Formula, Case, Functional, Remark, Result
"Si(100)-(2×1), with one Cl on each dimer atom", "surface Si atom (bonded to 3 Si, and to C of the adsorbate; 1.8 Å below the adsorbate-free surface's top heavy atom) beside reacted 3-hexyne (turned into C6H10Cl (with Cl from the slab, on Si)), coverage 0.85 per nm²", PBEsol ΔSCF on r2SCAN+rVV10 geometries, other products may be lower, "E_B(Si 2p3/2) (adsorbate-free surface E_vac = 0, calibrated to one experimental line) 105.25 eV; Si 2p3/2 binding energy shift relative to the substrate peak 0.25 eV"
"hydroxylated α-cristobalite SiO₂(101) (single silanols, 4.9 OH/nm²)", "Si atom (in C3H11HfO3Si; bonded to O and 3 C) of the adsorbed product of the step Hf-O-H* + SiMe3(NMe2) → Hf-O-SiMe3* + HNMe2 (earlier: HfCl4 binds at O-H and loses Cl as HCl, then H2O replaces the grafted group's Cl with OH, releasing HCl (three times)), adsorption density 0.61 nm⁻²", HSE06 ΔSCF on r2SCAN+rVV10 geometries, "its lab check passed, but had no case like this; the product may have lower forms", "E_B(Si 2p3/2) (adsorbate-free surface E_vac = 0, calibrated to one experimental line) 106.14 eV; Si 2p3/2 binding energy shift relative to the substrate peak -2.55 eV"
amorphous Si3N4 with 4.3 NH2 and 4.3 NH per nm², "surface Si atom (bonded to 4 N, and to N of the adsorbate; 1.7 Å below the adsorbate-free surface's top heavy atom) beside intact adsorbed N2H4, coverage 0.86 per nm²", r2SCAN ΔSCF on r2SCAN+rVV10 geometries, "its lab check passed, but had no case like this; one small patch, and a learned potential made the glass; the surface is metastable, as it has a lower form", "E_B(Si 2p3/2) (adsorbate-free surface E_vac = 0, calibrated to one experimental line) 105.39 eV; Si 2p3/2 binding energy shift relative to the substrate peak 0.15 eV; Si 2p3/2 BE shift from the substrate line (initial-state part only) 0.15 eV; relaxation contribution to the Si 2p3/2 chemical shift with respect to the substrate peak 0.00 eV"
"bare CoSi2(111), ending in a Si-Co-Si trilayer", "surface Si atom (bonded to H, 3 Co and 3 Si, and to Si of the adsorbate; 0.1 Å below the adsorbate-free surface's top heavy atom) beside reacted SiH3Cl (split into SiH3 (on Co and Si) and Cl (on Co and Si)), coverage 0.91 per nm²", PBEsol ΔSCF on r2SCAN+rVV10 geometries, "its lab check passed, but had no case like this; other products may be lower", "Si 2p3/2 BE (vs. E_F, one-point calibration to experiment) 99.61 eV; Si 2p3/2 binding energy shift relative to the substrate peak 0.03 eV"
"bare, unpassivated NiSi(010) (space group No. 62, Pnma setting, b shortest)", "surface Si atom (bonded to 4 Ni and Si, and to C of the adsorbate; level with the adsorbate-free surface's top heavy atom) beside intact adsorbed COS, adsorption density 0.89 nm⁻²", RPBE ΔSCF on r2SCAN+rVV10 geometries, "its lab check passed, but had no case like this; the thin slab distorts; the surface is metastable, as it has a lower form", "Si 2p3/2 BE (vs. E_F, one-point calibration to experiment) 99.29 eV; Si 2p3/2 binding energy shift relative to the substrate peak -0.39 eV"